DFT results

[PBEsol ΔSCF on r2SCAN+rVV10 geometries] Si(100)-(2×1), with one F on each dimer atom, Xe atom (no bond to the surface) of reacted XeF2 (split into Xe (with no bond to the surface) and 2 × F (on Si)), coverage 0.85 per nm² (remark: its lab check passed, but had no case like this; other products may be lower): Xe 3d5/2 core-electron binding energy (CEBE) from the adsorbate-free substrate's vacuum level on a scale anchored to one measured line = 675.53 eV
[PBEsol ΔSCF on r2SCAN+rVV10 geometries] H_fcc/Ru(0001) at θ_H = 1, Xe atom (no bond to the surface) of reacted XeF2 (split into Xe (with no bond to the surface), F (on Ru) and HF (with H from the slab, with no bond to the surface)), surface coverage 0.99 nm⁻² (remark: its lab check passed, but had no case like this; other products may be lower): Xe 3d5/2 XPS peak position on a Fermi-referenced binding-energy scale calibrated with one measured line = 669.65 eV